First-principles data

At the HISS level, InAl5P4Sb2 in P3m1 (remark: doubtful: the average over energy may be far from the value at the Fermi level itself, and can even change the other way) shows a near-Fermi-level density of states (DOS, window half-width ≈ 0.4 eV) of 0.039 states/eV per atom. At the r²SCAN+D3(BJ) level, a neutral Ca interstitial in Ag8CaZn4 in C2/m (supercell of 26 atoms) shows a near-Fermi-level density of states (DOS, window half-width ≈ 0.4 eV) of 0.311 states/eV per atom. According to DFT-PBEsol, a neutral Rh-on-Sc antisite (site 1 of 2) in GaRh4Sc2Zn in P4/mmm (supercell of 32 atoms) has a near-Fermi-level density of states (DOS, window half-width ≈ 0.4 eV) of 0.425 states/eV per atom. According to rev-vdW-DF2, a neutral Se vacancy (site 5 of 5) in TaPt2SSe5 in P3m1 (36-atom cell) has a near-Fermi-level density of states (DOS, window half-width ≈ 0.4 eV) of 0.334 states/eV per atom. According to DFT-HSE06, Fe substituting for Cu in copper aluminate (CuAl2O4) in Fd-3m (substitution level 1/4) has a near-Fermi-level density of states (DOS, window half-width ≈ 0.4 eV) of 0.089 states/eV per atom, a spin polarization ratio near the Fermi energy of -90.93 %, a total magnetic moment per cell of 7 μ_B and a maximum site-projected spin moment of 4.008 μ_B. According to DFT-r2SCAN, TaW2 in P21/m has a near-Fermi-level density of states (DOS, window half-width ≈ 0.4 eV) of 0.461 states/eV per atom, a Voigt–Reuss–Hill shear modulus of 127.1 GPa, an E_VRH of 330.8 GPa, a polycrystalline Poisson's ratio ν (Hill average) of 0.302, a longitudinal acoustic velocity (polycrystalline average) of 4.930 km/s and a shear sound speed (polycrystalline) of 2.627 km/s. According to AM05, LaAu5Ga2Sn in P4/mmm has a near-Fermi-level density of states (DOS, window half-width ≈ 0.4 eV) of 0.388 states/eV per atom. According to r²SCAN+SOC, a neutral Nb-on-Ru antisite in NbRu2Zr in P4/mmm (supercell of 32 atoms) has a near-Fermi-level density of states (DOS, window half-width ≈ 0.4 eV) of 0.728 states/eV per atom. According to DFT-HSE06, Al substituting for Ga (next to 2 Co and 3 Ga) in CoGa6La in P4/mmm (substitution level 1/24) has a near-Fermi-level density of states (DOS, window half-width ≈ 0.4 eV) of 0.269 states/eV per atom. According to HISS, Pd substituting for Mo in rhombohedral molybdenum diboride (with 12.5% palladium) has a near-Fermi-level density of states (DOS, window half-width ≈ 0.4 eV) of 0.257 states/eV per atom. At the DFT-r2SCAN level, Sn substituting for Ge (site 1 of 3) in Ca2Ir3NiGe4 in C222 (1 in 12) shows a near-Fermi-level density of states (DOS, window half-width ≈ 0.4 eV) of 0.531 states/eV per atom. At the HSEsol level, I substituting for Te in HfPtSe2Te2 in P-3m1 (1 in 8) shows a near-Fermi-level density of states (DOS, window half-width ≈ 0.4 eV) of 0.217 states/eV per atom.